Relaxed structures from a DFT study of Cd on In's site at the In core of the 30° Shockley partial in InP (F-43m)

They can include metastable forms and reference structures, such as a clean host or a free molecule. Learned potentials proposed many of the starting structures, and made any amorphous part.

The defect in the dipole's cell (CdIn287P288, charge -1), relaxed in r2SCAN:
576
Lattice="22.3452 -20.4671 0.9988 21.172 20.4671 -0.9253 0 0 16.707" pbc="T T T"
P 13.006 9.788 -0.398
P 27.514 9.78 -0.25
In 15.432 10.633 -0.275
In 29.91 10.642 -0.341
P 15.463 13.198 -0.257
P 17.897 6.387 -0.221
P 25.145 6.373 -0.184
In 20.314 7.227 -0.183
In 27.547 7.227 -0.239
P 20.285 9.783 -0.205
In 22.697 10.629 -0.198
P 22.699 13.185 -0.164
In 17.888 14.043 -0.178
In 25.104 14.037 -0.198
P 22.812 2.966 -0.094
In 17.971 3.834 -0.144
In 25.214 3.818 -0.113
P 17.961 16.603 -0.093
P 25.13 16.591 -0.117
In 20.385 17.471 -0.066
In 15.861 0.441 0.044
In 22.946 0.413 0.039
P 13.523 -0.48 0.146
P 18.296 -3.83 0.209
In 20.703 -2.984 0.177
In 13.55 -3.033 0.296
In 27.98 -2.994 0.257
P 30.524 -7.236 0.403
P 32.967 -3.754 0.395
In 11.178 -6.563 0.485
In 32.943 -6.336 0.499
P 11.226 -4.049 0.496
P 8.74 -7.285 0.62
In 6.347 -3.005 0.738
In 35.407 -2.925 0.835
P 6.391 -0.443 0.871
In 4.058 0.47 0.986
P 42.937 -0.435 1.081
In 40.54 0.428 1.132
P 35.594 -0.379 1.211
P 4.405 3.003 1.24
In 6.86 3.831 1.306
P 6.921 6.389 1.421
In 35.92 3.888 1.498
P 35.969 6.438 1.549
P 9.973 -0.637 1.641
In 9.361 7.203 1.622
P 11.892 2.922 1.722
P 33.512 3.135 1.689
In 31.137 7.305 1.72
P 31.129 9.845 1.739
In 11.795 10.667 1.673
P 14.245 6.381 1.77
P 28.761 6.391 1.844
P 16.654 9.786 1.823
In 26.311 10.63 1.846
In 14.303 3.823 1.852
In 28.822 3.833 1.915
P 21.527 6.377 1.913
In 16.668 7.227 1.856
In 23.937 7.224 1.905
P 23.905 9.78 1.888
In 19.073 10.632 1.881
P 19.091 13.192 1.912
P 26.305 13.184 1.877
In 21.506 14.045 1.932
P 31.248 -0.454 2.031
P 19.189 2.975 1.966
P 26.427 2.97 1.981
In 21.599 3.821 1.985
P 21.566 16.604 2.018
In 23.977 17.47 1.996
P 24.163 -0.445 2.137
In 12.245 0.412 2.148
In 19.355 0.427 2.147
In 26.555 0.417 2.12
In 21.932 -16.618 2.238
P 16.955 -0.426 2.193
P 19.521 -17.482 2.279
P 22.003 -14.061 2.329
In 24.421 -13.212 2.339
In 21.993 -6.393 2.344
P 21.924 -3.839 2.272
In 17.105 -2.978 2.304
In 24.336 -2.996 2.284
In 33.496 0.665 2.314
In 17.2 -13.188 2.389
P 24.442 -10.653 2.373
P 17.201 -10.636 2.423
In 19.61 -9.791 2.374
In 26.864 -9.811 2.42
P 26.852 -7.251 2.392
P 19.581 -7.237 2.359
In 14.755 -6.399 2.448
P 14.711 -3.846 2.41
P 29.225 -3.844 2.373
In 31.642 -2.958 2.415
In 29.274 -6.403 2.47
In 9.963 -3.099 2.481
P 31.727 -10.687 2.568
In 12.375 -9.808 2.567
P 12.358 -7.262 2.61
P 34.162 -7.222 2.611
In 7.534 -6.435 2.717
In 36.595 -6.4 2.82
P 7.559 -3.885 2.777
In 7.822 0.429 2.806
P 36.656 -3.836 2.9
In 39.104 -3.009 3.001
P 2.968 -0.437 3.092
In 0.581 0.437 3.138
P 39.358 -0.456 3.209
In 36.971 0.383 3.285
P 8.133 2.928 3.377
P 37.095 2.963 3.549
P 10.584 6.308 3.732
In 34.776 7.276 3.655
In 10.592 3.722 3.752
In 32.381 3.991 3.815
P 32.348 6.518 3.802
In 13 7.209 3.84
P 13.006 9.785 3.779
In 29.922 10.666 3.839
In 27.554 7.241 3.933
P 27.524 9.795 3.927
In 15.431 10.632 3.901
P 15.458 13.197 3.917
P 15.528 2.971 3.978
P 30.041 2.972 3.989
In 17.953 3.817 4.037
P 17.889 6.375 3.957
P 25.153 6.381 3.993
In 20.306 7.224 3.994
P 20.286 9.782 3.972
In 22.699 10.635 3.978
P 22.713 13.195 4.011
In 17.882 14.038 4.003
In 25.123 14.054 3.979
P 22.821 2.971 4.083
In 25.221 3.825 4.061
P 17.947 16.598 4.093
P 25.188 16.615 4.058
In 20.369 17.463 4.115
P 27.743 -0.451 4.234
P 20.588 -0.436 4.226
In 15.662 0.426 4.242
In 22.98 0.42 4.221
In 30.131 0.395 4.168
P 23.127 -17.473 4.322
In 25.55 -16.612 4.333
In 18.316 -16.622 4.376
P 25.628 -14.055 4.431
In 20.799 -13.205 4.423
P 23.207 -7.242 4.439
P 18.32 -3.839 4.386
P 25.563 -3.847 4.39
In 20.721 -2.988 4.356
In 27.98 -2.997 4.435
P 13.223 -0.435 4.372
P 18.389 -14.061 4.463
In 28.055 -13.211 4.501
P 20.812 -10.646 4.46
P 28.09 -10.647 4.52
In 16.004 -9.794 4.523
In 23.228 -9.8 4.457
P 15.977 -7.245 4.519
In 18.379 -6.391 4.451
In 25.626 -6.404 4.469
In 13.478 -2.982 4.476
P 13.604 -10.651 4.619
In 30.519 -9.8 4.635
P 30.532 -7.224 4.575
P 32.987 -3.729 4.556
In 11.113 -6.351 4.671
In 32.95 -6.318 4.668
P 11.059 -3.763 4.691
P 8.732 -7.251 4.8
In 6.433 -2.998 4.907
In 35.457 -2.976 5
P 6.732 -0.44 4.998
In 4.288 0.429 5.131
In 33.601 0.659 5.125
P 42.888 -0.444 5.273
In 40.507 0.433 5.332
P 35.849 -0.468 5.431
P 4.441 2.984 5.406
In 6.882 3.816 5.46
P 6.932 6.379 5.584
In 35.96 3.91 5.653
P 35.983 6.454 5.73
In 9.365 7.204 5.789
In 11.794 10.669 5.845
P 11.842 2.884 5.928
P 33.577 3.107 5.874
In 31.139 7.303 5.905
P 31.13 9.843 5.917
In 14.273 3.792 6.041
P 14.231 6.359 5.951
P 28.761 6.393 6.017
In 16.656 7.215 6.032
P 16.649 9.778 5.998
In 26.307 10.626 6.021
P 19.192 2.976 6.138
In 28.82 3.836 6.053
P 21.526 6.378 6.088
In 23.935 7.225 6.078
P 23.901 9.779 6.064
In 19.07 10.627 6.057
P 19.093 13.188 6.088
P 26.298 13.178 6.06
In 21.508 14.045 6.105
P 26.429 2.972 6.157
In 21.6 3.824 6.157
P 21.572 16.604 6.187
In 23.983 17.479 6.155
P 16.969 -0.435 6.29
P 24.173 -0.441 6.331
P 31.499 -0.369 6.252
In 19.362 0.427 6.284
In 26.566 0.419 6.313
In 21.927 -16.611 6.415
P 19.515 -17.477 6.452
P 22.001 -14.054 6.505
In 24.418 -13.197 6.516
P 24.446 -10.639 6.548
P 19.585 -7.232 6.544
In 21.997 -6.39 6.525
P 14.71 -3.855 6.537
P 21.931 -3.835 6.458
P 29.262 -3.815 6.542
In 17.102 -2.986 6.46
In 24.343 -2.993 6.466
In 17.216 -13.18 6.564
P 17.207 -10.629 6.607
In 19.616 -9.787 6.555
In 26.87 -9.797 6.599
P 26.867 -7.234 6.567
In 14.759 -6.407 6.604
In 29.291 -6.382 6.643
In 31.681 -2.909 6.581
In 12.099 0.4 6.567
P 31.727 -10.685 6.741
In 12.375 -9.816 6.698
P 12.359 -7.271 6.697
P 34.161 -7.22 6.783
In 7.526 -6.447 6.909
In 9.926 -3.094 6.918
In 36.599 -6.419 7.006
P 7.527 -3.902 6.999
P 36.662 -3.857 7.094
In 39.101 -3.005 7.191
P 2.998 -0.425 7.186
In 7.679 0.449 7.23
In 0.604 0.439 7.268
P 39.356 -0.451 7.433
In 36.994 0.465 7.5
P 8.088 2.967 7.578
P 9.929 -0.627 7.748
P 37.119 3.013 7.729
In 34.771 7.302 7.826
In 10.562 3.743 7.944
In 32.366 3.936 7.946
P 10.574 6.323 7.91
P 32.362 6.475 7.972
In 12.996 7.214 8.016
P 13.005 9.789 7.954
In 29.908 10.645 8.017
P 17.895 6.388 8.133
In 27.544 7.228 8.107
P 27.513 9.781 8.102
In 15.433 10.626 8.08
P 15.465 13.191 8.101
P 15.558 2.974 8.151
P 30.017 3.007 8.163
In 17.968 3.836 8.208
In 25.213 3.823 8.234
P 25.143 6.377 8.169
In 20.311 7.228 8.17
P 20.284 9.784 8.15
In 22.695 10.63 8.155
P 22.698 13.186 8.19
In 17.889 14.04 8.18
In 25.103 14.038 8.156
P 25.129 16.592 8.238
In 30.203 0.462 8.291
P 22.812 2.969 8.258
P 17.964 16.601 8.271
In 20.39 17.469 8.293
P 20.544 -0.43 8.406
P 27.823 -0.436 8.397
In 15.857 0.442 8.396
In 22.948 0.416 8.398
P 23.134 -17.472 8.49
In 25.56 -16.613 8.493
In 20.705 -2.981 8.532
P 13.52 -0.48 8.499
In 18.353 -16.606 8.562
P 25.631 -14.056 8.597
P 18.4 -14.05 8.643
In 20.809 -13.197 8.603
P 20.822 -10.64 8.638
In 23.237 -9.793 8.636
P 23.22 -7.235 8.617
In 18.366 -6.384 8.629
In 25.639 -6.393 8.645
P 18.298 -3.829 8.563
P 25.586 -3.834 8.566
In 13.548 -3.033 8.649
In 28.008 -2.99 8.607
In 28.062 -13.222 8.668
P 28.091 -10.655 8.694
In 15.99 -9.785 8.699
P 15.958 -7.232 8.699
P 32.969 -3.747 8.735
P 13.577 -10.616 8.795
In 30.517 -9.805 8.811
P 30.527 -7.228 8.753
In 11.177 -6.562 8.838
In 32.947 -6.339 8.847
P 11.225 -4.049 8.849
P 8.738 -7.283 8.976
In 6.346 -3.003 9.093
In 35.42 -3.008 9.168
P 6.391 -0.441 9.227
In 4.058 0.471 9.344
P 42.958 -0.438 9.449
P 35.729 -0.448 9.545
In 40.571 0.434 9.513
P 4.403 3.004 9.594
In 6.859 3.831 9.659
In 35.99 3.926 9.838
P 6.921 6.389 9.774
P 35.977 6.463 9.899
P 9.972 -0.636 9.996
In 33.56 0.68 9.966
In 9.361 7.202 9.975
In 11.794 10.665 10.025
P 11.891 2.922 10.075
P 33.566 3.164 10.065
P 14.244 6.382 10.123
In 31.144 7.292 10.07
P 31.133 9.834 10.09
In 14.302 3.823 10.205
P 28.76 6.399 10.193
In 16.667 7.227 10.212
P 16.652 9.787 10.181
P 23.903 9.782 10.241
In 19.072 10.631 10.237
In 26.309 10.631 10.198
P 26.304 13.185 10.23
P 19.186 2.977 10.318
P 26.423 2.971 10.327
In 21.595 3.824 10.335
In 28.806 3.846 10.25
P 21.524 6.379 10.266
In 23.933 7.227 10.257
P 19.091 13.191 10.271
In 21.506 14.044 10.288
P 21.566 16.602 10.377
In 23.978 17.469 10.353
P 16.95 -0.426 10.545
P 24.189 -0.439 10.483
P 31.389 -0.426 10.466
In 12.244 0.412 10.502
In 19.349 0.428 10.497
In 26.587 0.42 10.465
P 19.533 -17.475 10.639
In 21.944 -16.613 10.595
P 21.933 -3.833 10.623
In 24.346 -2.991 10.636
P 22.009 -14.055 10.684
In 17.216 -13.177 10.742
In 24.427 -13.205 10.692
P 24.449 -10.645 10.726
In 19.616 -9.785 10.727
P 19.586 -7.231 10.712
P 26.865 -7.238 10.746
In 21.999 -6.388 10.697
P 29.256 -3.821 10.729
In 17.103 -2.978 10.656
P 17.206 -10.627 10.775
In 26.871 -9.802 10.774
In 14.754 -6.401 10.801
In 29.289 -6.39 10.825
P 14.71 -3.847 10.763
In 9.963 -3.099 10.835
In 31.693 -2.983 10.796
P 31.725 -10.687 10.92
In 12.375 -9.811 10.918
P 12.357 -7.264 10.962
P 34.159 -7.223 10.964
In 7.532 -6.433 11.071
P 7.559 -3.884 11.131
In 36.596 -6.413 11.179
In 7.822 0.43 11.16
P 36.651 -3.848 11.262
In 39.094 -3.005 11.357
P 2.972 -0.438 11.452
In 0.587 0.438 11.507
P 39.322 -0.445 11.563
In 36.959 0.467 11.678
P 8.133 2.929 11.73
P 37.106 3.019 11.919
In 34.777 7.275 12.015
In 10.592 3.722 12.105
P 10.584 6.308 12.085
P 32.356 6.484 12.145
P 13.005 9.785 12.133
In 32.34 3.953 12.2
In 13 7.21 12.194
In 29.923 10.664 12.187
P 15.528 2.971 12.332
P 29.999 2.994 12.344
P 17.888 6.375 12.312
P 25.149 6.382 12.343
In 20.306 7.223 12.349
In 27.549 7.245 12.285
P 20.286 9.781 12.327
P 27.523 9.797 12.277
In 15.429 10.635 12.26
In 22.699 10.634 12.333
P 15.454 13.202 12.282
In 25.123 14.053 12.333
P 22.816 2.971 12.43
In 17.953 3.817 12.39
In 25.213 3.828 12.409
P 22.714 13.193 12.366
In 17.879 14.043 12.358
P 17.938 16.605 12.45
P 25.19 16.613 12.413
In 20.363 17.464 12.471
P 20.585 -0.437 12.571
P 27.78 -0.446 12.573
In 15.66 0.426 12.596
In 22.976 0.42 12.558
In 30.157 0.449 12.566
P 23.129 -17.472 12.682
In 18.344 -16.605 12.739
In 25.552 -16.612 12.69
P 18.319 -3.839 12.737
P 25.572 -3.84 12.742
In 20.721 -2.988 12.707
P 13.222 -0.435 12.725
P 25.627 -14.055 12.786
P 18.395 -14.048 12.821
In 20.806 -13.198 12.778
P 20.816 -10.64 12.814
In 23.232 -9.795 12.81
P 23.211 -7.237 12.792
In 18.379 -6.392 12.804
In 25.631 -6.399 12.822
In 13.478 -2.983 12.83
In 27.992 -2.997 12.794
In 28.054 -13.212 12.854
P 28.088 -10.649 12.873
In 16.002 -9.795 12.877
P 15.976 -7.245 12.871
P 30.527 -7.23 12.933
P 32.984 -3.753 12.94
P 13.6 -10.652 12.971
In 30.517 -9.805 12.989
In 11.114 -6.353 13.024
In 32.948 -6.339 13.031
P 11.06 -3.765 13.044
P 8.732 -7.253 13.15
In 6.434 -2.998 13.262
In 35.444 -2.967 13.354
P 6.736 -0.44 13.353
In 4.293 0.429 13.488
P 42.865 -0.441 13.628
P 35.708 -0.438 13.691
In 40.477 0.43 13.695
P 4.442 2.983 13.761
In 6.884 3.815 13.815
P 6.932 6.378 13.938
In 35.945 3.935 14.035
P 35.982 6.474 14.094
In 9.365 7.203 14.143
Cd 33.54 0.656 14.229
P 33.561 3.148 14.239
In 11.794 10.665 14.202
P 11.843 2.884 14.282
P 14.231 6.359 14.305
In 31.143 7.296 14.25
P 31.13 9.838 14.262
In 14.274 3.793 14.396
In 28.792 3.851 14.432
P 21.528 6.376 14.441
P 28.756 6.403 14.367
In 16.657 7.216 14.387
In 23.936 7.222 14.433
P 16.649 9.779 14.354
P 23.903 9.777 14.418
In 19.07 10.628 14.411
In 26.308 10.624 14.375
P 19.093 13.188 14.44
P 26.299 13.177 14.413
P 19.193 2.975 14.491
P 26.41 2.968 14.503
In 21.602 3.821 14.511
In 21.508 14.045 14.458
P 21.571 16.604 14.539
In 23.982 17.479 14.508
P 16.97 -0.436 14.642
P 31.363 -0.442 14.649
In 19.364 0.425 14.634
In 26.545 0.415 14.64
P 24.156 -0.446 14.666
P 19.512 -17.48 14.817
In 21.924 -16.614 14.775
P 21.927 -3.837 14.809
In 17.102 -2.986 14.812
In 24.338 -2.996 14.816
P 21.998 -14.057 14.861
In 17.216 -13.172 14.924
In 24.414 -13.202 14.871
P 24.441 -10.645 14.902
In 19.616 -9.785 14.909
P 19.583 -7.232 14.897
P 26.854 -7.248 14.923
In 21.995 -6.392 14.878
P 14.71 -3.855 14.89
P 29.234 -3.844 14.907
In 12.101 0.4 14.921
P 17.206 -10.623 14.962
In 26.864 -9.808 14.954
In 14.759 -6.408 14.958
In 29.276 -6.404 15.004
In 31.653 -2.962 14.967
P 31.727 -10.688 15.095
In 12.375 -9.818 15.053
P 12.36 -7.272 15.05
P 34.159 -7.225 15.145
In 7.527 -6.449 15.261
In 9.928 -3.095 15.272
In 36.588 -6.396 15.365
P 7.529 -3.904 15.352
P 36.636 -3.832 15.462
In 39.079 -2.998 15.544
P 2.994 -0.426 15.537
In 0.598 0.437 15.617
In 7.683 0.449 15.584
P 39.269 -0.439 15.772
In 36.872 0.445 15.842
P 8.09 2.967 15.932
P 9.932 -0.627 16.101
P 37.09 2.999 16.092
In 34.759 7.3 16.196
In 10.563 3.743 16.298
In 32.344 3.948 16.32
P 10.575 6.323 16.264
P 32.345 6.49 16.329
In 12.996 7.213 16.371
P 15.56 2.974 16.505
P 29.993 3.001 16.511
P 27.731 -0.449 16.742
In 30.1 0.448 16.65
P 23.134 -17.476 16.846
In 25.559 -16.616 16.848
P 20.542 -0.432 16.757
In 18.321 -16.616 16.918
P 25.564 -3.847 16.919
P 18.39 -14.058 16.999
P 25.629 -14.059 16.951
In 20.8 -13.205 16.959
In 28.06 -13.226 17.022
P 28.089 -10.66 17.048
P 20.816 -10.647 16.992
In 23.23 -9.801 16.991
P 23.209 -7.244 16.97
In 18.365 -6.385 16.983
In 25.627 -6.403 17
In 15.987 -9.785 17.056
P 15.956 -7.232 17.053
P 13.575 -10.615 17.153
In 30.516 -9.811 17.166
